DFT results

[DFT-r2SCAN] TiTcNiAl (F-43m), on the lattice of TiTcPtAl: bulk modulus B = 144 GPa
[DFT-PBEsol] Ba4Sn (I4/m): bulk modulus B = 12 GPa
[PET-OMat-S (machine-learned potential)] Hg₄N₁₂OP₆ (I4̄3m): bulk modulus B = 149 GPa
[PET-MAD-S 1.6 (machine-learned potential)] CGe₆Si₃ (R3m): bulk modulus B = 84 GPa
[DFT-PBEsol] AlAsGaSb (P3m1): bulk modulus B = 58 GPa
[EAM (force field)] Ag₂Co₂Ni (I4mm): bulk modulus B = 124 GPa
[DFT-HSE06] AlFe₂ (P3̄m1): bulk modulus B = 137 GPa
[PET-MAD-S 1.6 (machine-learned potential)] GaNNb₃ (Cmcm): bulk modulus B = 193 GPa
[PET-OMat-S (machine-learned potential)] PdRb₂S₂ (Cmc2₁): bulk modulus B = 30 GPa
[rVV10] C₂₈H₂₆Sn₂ (P1̄): bulk modulus B = 12 GPa
[PET-OMat-S (machine-learned potential)] AlAs₃Ga₃N (P3m1): bulk modulus B = 70 GPa
[PET-OMat-S (machine-learned potential)] HfPb (Cmcm): bulk modulus B = 86 GPa